First-principles data

At the r2SCAN+U level, MnO2 (space group I41/amd, #141) shows a net moment of 0.00 μB per atom.

At the r2SCAN+U level, IrV2O6 (space group P42/mnm) shows a net moment of 0.11 μB per atom.

At the r2SCAN level, TiTa3O8 (space group Immm, #71) shows a net moment of 0.05 μB per atom.

At the r2SCAN level, Co2SiB (space group P21, #4) shows a net moment of 0.26 μB per atom.

At the r2SCAN level, Al2Ge (space group P4/nmm, #129) shows a net moment of 0.00 μB per atom.

At the r2SCAN+U level, CaMnTi2O6 (space group P42mc, #105) shows a net moment of 0.00 μB per atom.

At the r2SCAN level, L12 TiCo3 shows a net moment of 0.71 μB per atom.

According to r2SCAN+U, Zn3FeO4 (space group Pmc21) has a net moment of 0.00 μB per atom.

At the r2SCAN+rVV10 level, BiRu3O9 (space group P3c1, #158) shows a net moment of 0.00 μB per atom.

According to r2SCAN, Ti2Fe3Al (space group P63/mmc, #194) has a net moment of 0.59 μB per atom.

At the r2SCAN level, SrZnTe2 (space group Cc, #9) shows a net moment of 0.00 μB per atom.

At the r2SCAN+rVV10 level, InAl3O6 (space group C2/c, #15) shows a net moment of 0.00 μB per atom.

According to r2SCAN, Sc7Ni3P3S5 (space group Pmm2, #25) has a net moment of 0.00 μB per atom.

At the r2SCAN+U+rVV10 level, Fe3S2Cl5 (space group Imm2) shows a net moment of 0.00 μB per atom.

According to r2SCAN+rVV10, Pd2SnBi2 (space group Cmc21, #36) has a net moment of 0.00 μB per atom.

At the r2SCAN+rVV10 level, BiMgVO5 (space group P21/c, #14) shows a net moment of 0.00 μB per atom.

According to r2SCAN+rVV10, BiGaTiS5 (space group P21/m) has a net moment of 0.00 μB per atom.

According to r2SCAN+U, Cu3WO5 (space group Pmma) has a net moment of 0.00 μB per atom.

According to r2SCAN+rVV10, Bi2Ni2S5 (space group P-1, #2) has a net moment of 0.00 μB per atom.

According to r2SCAN+rVV10, GeSi2N4 (space group R-3) has a net moment of 0.00 μB per atom.

According to r2SCAN, ReSi18(NH)9(NH2)N20 (space group P1, #1) has a net moment of 0.00 μB per atom.

According to r2SCAN, HfRu5Cu2 (space group Pma2, #28) (remark: the magnetic order is undecided) has a net moment of 0.01 μB per atom.

According to r2SCAN+rVV10, La3ScAs4 (space group R-3m) has a net moment of 0.00 μB per atom.

According to r2SCAN, BaCaSn4 (space group R-3m, #166) has a net moment of 0.00 μB per atom.

According to r2SCAN+U, Cu2Au2TiO4 (space group P21/m, #11) has a net moment of 0.03 μB per atom.

According to r2SCAN+rVV10, IrMo3Te5 (space group P31m, #157) (remark: the magnetic order is undecided) has a net moment of 0.00 μB per atom.

At the r2SCAN+U level, MnZrO3 (space group Ibca) shows a net moment of 0.00 μB per atom.

At the r2SCAN+rVV10 level, Zn2NiPtS4 (space group P42nm, #102) (remark: the magnetic order is undecided) shows a net moment of 0.00 μB per atom.

According to r2SCAN+rVV10, Tl8BaCaTe6 (space group I4/m, #87) has a net moment of 0.00 μB per atom.

According to r2SCAN, PdGeO4 (space group P21/c, #14) has a net moment of 0.00 μB per atom.

According to r2SCAN+U, SrMnGa2O6 (space group C2/c, #15) (remark: the magnetic order is undecided) has a net moment of 0.00 μB per atom.

At the r2SCAN level, BaZnPtTe3 (space group Pnma, #62) shows a net moment of 0.00 μB per atom.